PBE+D3 predicts that a sheet of Bi1 Sb1 Se1 Te2 (C2/m) (3 ML) has a direction-averaged hole mass mh (harmonic mean) of 2.578 m₀.